{"formula": "Cd4OS3", "sg": "Pmn21", "xc": "HSE06+D3", "V/N [Å^3/atom]": 22.0}
{"formula": "Zr3AlN", "sg": "Cmcm", "xc": "DFT-PBEsol", "magnetization M [μB per atom]": 0.00}
{"formula": "Y15Pt16AgP16", "sg": "Fmm2", "xc": "DFT-r2SCAN", "mass per unit volume [g/cm³]": 9.24, "signed distance to the hull of all other phases (positive above) [meV/atom]": 18, "E_coh [eV atom⁻¹]": 5.80, "Fermi-level density of states [per eV per atom]": 0.35}
{"formula": "TmP5", "sg": "P21/m", "xc": "r2SCAN+rVV10", "lightest principal electron mass [mₑ]": 0.35, "largest principal value of the conduction-band effective mass tensor [mₑ]": 0.86, "energy of the next band above the CBM at the same k-point, relative to the CBM [eV]": 0.98, "smallest splitting between the lowest and next conduction bands near the conduction band minimum [eV]": 0.73, "energy separation between the CBM and the opposite-spin conduction band edge [eV]": 0.00, "minimum eigenvalue of the hole effective-mass tensor [mₑ]": 0.55}
{"formula": "NiRh2", "sg": "Immm", "xc": "DFT-r2SCAN", "shear modulus [GPa]": 114, "Young's modulus E [GPa]": 295}
{"formula": "PbZr8Ge7O32", "sg": "I-4", "case": "no spin", "xc": "DFT-HSE06", "E_form [eV atom⁻¹]": -2.58}
{"formula": "ZnTa2N4", "sg": "Fd-3m", "xc": "DFT-r2SCAN", "calculated band gap [eV]": 0.56}
{"formula": "ordered Zr0.25Ti0.75N", "sg": "Cmmm", "xc": "r2SCAN+rVV10", "magnetization M [μB per atom]": 0.00}
{"formula": "BaCa7F16", "sg": "Fm-3m", "xc": "DFT-r2SCAN", "mean sound velocity (Debye average) [km/s]": 3.67, "maximum sound velocity over all directions [km/s]": 6.61, "minimum sound velocity over all directions [km/s]": 2.98, "polycrystalline acoustic impedance [MRayl]": 21.9, "Cahill's glass limit of the phonon thermal conductivity at 300 K [W m-1 K-1]": 1.04}
{"formula": "(20-21)-oriented BaPd3Sn2 surface", "sg": "P6mm", "xc": "DFT-r2SCAN", "surface energy γ [J/m2]": 0.73}
{"formula": "bcc Fe", "xc": "r2SCAN, harmonic", "lowest phonon frequency at cell-doubling wave vectors from r2SCAN (negative values denote imaginary modes) [cm⁻¹]": 156, "largest imaginary phonon frequency (r2SCAN, given as negative, 0 if none) [cm⁻¹]": 0, "r²SCAN maximum phonon frequency ω_max [cm⁻¹]": 295, "average phonon frequency ⟨ω⟩ calculated with r2SCAN [cm⁻¹]": 213, "upper edge divided by lower edge of the lowest-frequency gap in the r2SCAN phonon spectrum (set to 1 without a gap)": 1, "zero-point energy (r2SCAN) [meV/atom]": 39.5}
{"formula": "Mg3MnO4", "sg": "R-3m", "xc": "r2SCAN+U", "magnetization M [μB per atom]": 0.00}
{"formula": "Li4Sc2O5", "sg": "R3m", "xc": "DFT-r2SCAN", "E_form [eV atom⁻¹]": -2.82}
{"formula": "Cd2SnO4", "sg": "Pbam", "xc": "DFT-r2SCAN", "shear modulus [GPa]": 53, "Young's modulus E [GPa]": 142}
{"formula": "La4Si3", "sg": "I-43d", "xc": "r2SCAN+rVV10", "compression modulus [GPa]": 54}
{"formula": "RhSbSe", "sg": "P213", "xc": "DFT-r2SCAN", "r2SCAN high-frequency relative permittivity": 19.70}
{"formula": "Sr2GaN", "sg": "Pnma", "xc": "DFT-HSE06", "E_form [eV atom⁻¹]": -0.49}
{"formula": "NbCu", "sg": "Cmcm", "xc": "r2SCAN+rVV10", "V/N [Å^3/atom]": 14.7}
{"formula": "Mn3Co4Al", "sg": "I4/mmm", "xc": "r2SCAN, from the Fermi surface", "⟨ħω_p⟩ [eV]": 2.34}
{"formula": "FeV2Se5", "sg": "Cmcm", "xc": "r2SCAN+rVV10", "E_form [eV atom⁻¹]": -0.71}
{"formula": "SmNiSi3", "sg": "Cmmm", "xc": "DFT-r2SCAN", "mass per unit volume [g/cm³]": 5.81, "signed distance to the hull of all other phases (positive above) [meV/atom]": -1, "Fermi-level density of states [per eV per atom]": 0.24}
{"formula": "SnGeO4", "sg": "I41md", "xc": "an optimally tuned hybrid (PBE-based, with a spin-orbit correction)", "calculated Eg^dir − Eg (optimally tuned hybrid) [eV]": 0.00}
{"formula": "pyrochlore La2Ti2O7", "sg": "Fd-3m", "experiment": "La2Ti2O7 (monoclinic perovskite, P21): band gap = 3.8 eV", "xc": "DFT-HSE06", "calculated band gap [eV]": 4.47}
{"formula": "(103)-oriented ScPd7Si2 surface", "sg": "I4/mmm", "xc": "DFT-r2SCAN", "work function Φ [eV]": 4.47}